| formula | system | functional | remark | ¹⁷O quadrupole coupling C_Q (eQV_zz/h) [MHz] | quadrupolar asymmetry parameter ηQ |
|---|---|---|---|---|---|
| am-InGaZnO4 | O atom (bonded to 2 Ga and 1 Zn; 3.54 Å from the defect) at an O vacancy (charge 0; the missing O was bonded to 1 In and 3 Zn; nearest metals Zn at 1.6 Å, Zn at 1.8 Å, In at 1.9 Å, Zn at 2.5 Å and Ga at 3.3 Å) | r2SCAN | such values missed their lab check; a learned potential made the glass | 4.89 | 0.04 |
| amorphous In-Ga-Zn-O (In:Ga:Zn = 5:1:6) | O atom (bonded to 1 In and 3 Zn at 1.93 to 2.08 Å), defect-free, quenched sample 2 | r2SCAN | such values missed their lab check; a learned potential made the glass | 2.59 | 0.77 |